| Compound | Case | Functional | Remark | Potential energy (relative to the slab at rest and the projectile far away) [eV] |
|---|---|---|---|---|
| Si(100)-(2×1) bearing one Cl on each dimer atom, 6.8 per nm² of these then exchanged for F | one impact of a neutral 25 eV Ar atom, normal incidence aimed 1.31 Å from one Si and 0.63 Å from another, these lying 2.5 Å and 3.8 Å below the top respectively, slab at 0 K, at F$_{max}$ on the projectile | PBEsol on r²SCAN geometries | not checked against measurements; one trajectory, not a mean | 9.30 |
| rearranged form of amorphous Si3N4 with F and NH | one impact of a neutral 15 eV Ar atom, incident along the normal, aimed at a point 0.1 Å from the middle of the widest gap between the top atoms, on a line that passes 0.24 Å from H 1.7 Å below the top and 0.37 Å from N 2.5 Å below the top, slab at 0 K, at the moment of the greatest force on the projectile | PBEsol on r²SCAN geometries | not checked against measurements; one trajectory, not a mean; a learned potential made the glass | 4.94 |